Simulation summary

Compound & Symmetry & System & Method & Remark & Result \\
\hline
monoclinic HfO2 & P21/c & F on O's site next to a vacancy of O, on the O site with 4 Hf neighbours at a mean 2.20 Å and the O site with 3 Hf neighbours at a mean 2.08 Å, net spin 0 μB at charge -1 and 1 μB at charge -2 & HSE06 & - & (2-/1-) double acceptor level above the valence band 5.61 eV; (2-/1-) double acceptor level below the conduction band 0.11 eV \\
zinc-blende GaAs & F-43m & vanadium (V, which isn't a vacancy) on Ga's site & DD-RSH-CAM & spin-orbit coupling matters here, and is left out; less sure for a partly filled d or f shell; this method missed its lab check & (1-/0) acceptor level above the valence band 1.17 eV; (1-/0) acceptor level below the conduction band 0.40 eV \\
F substitutional at the Se site of freestanding single-layer 1T-PtSe₂ & - & - & rev-vdW-DF2 & such values missed their lab check & (0/1+) donor level above the valence band 0.47 eV; (0/1+) donor level below the conduction band 0.83 eV; (+1/0) charge transition level relative to the vacuum level -5.39 eV; (1-/0) acceptor level above the valence band 1.33 eV; (1-/0) acceptor level below the conduction band -0.03 eV; (0/-1) charge transition level relative to the vacuum level -4.53 eV \\
wurtzite GaN & P63mc & Ge on Ga's site next to interstitial H, net spin 1 μB at charge +1 and 0 μB at charge 0, in a metastable form at charge 0 & HSE06 & one charge is never the lowest (negative U); the pair isn't bound at some charges & (0/1+) donor level above the valence band 2.46 eV; (0/1+) donor level below the conduction band 0.75 eV \\
β-Ga₂O₃ & - & strontium atom occupying a gallium lattice site, 4i site, CN = 6 (O), mean d = 2.00 Å & HSE06 & a lower state may be missing; the carriers may be the host's own; a charge may not be stable; the host's gap may be too narrow; not checked against measurements & (0/1+) donor level above the valence band 0.22 eV; (0/1+) donor level below the conduction band 4.01 eV \\
wurtzite AlN & - & oxygen-silicon pair (O_N–Si_Al), minimum-energy configuration at every charge state & r²SCAN & one charge would lose its carrier to a band; not checked against measurements & (1-/0) acceptor level above the valence band 4.93 eV; pressure coefficient of ε(0/-1) − EV 5 meV/GPa; d[EC − ε(0/-1)]/dP 37 meV/GPa \\
alpha-quartz SiO2 & P3221 & interstitial P & G0W0@r2SCAN + r2SCAN relaxation energies & a lower state may be missing; an unsure finite-size correction; the host's gap may be too narrow; not converged with the cell's size; not checked against measurements & (2+/3+) triple donor level above the valence band 2.82 eV; (1+/2+) double donor level above the valence band 3.62 eV \\
rutile SnO2 & P42/mnm & vanadium (V, which isn't a vacancy) on Sn's site & r2SCAN with HSE06 band edges & less sure for a partly filled d or f shell; the host's gap may be too narrow; this method missed its lab check & (0/1+) donor level above the valence band 1.68 eV; (0/1+) donor level below the conduction band 1.17 eV \\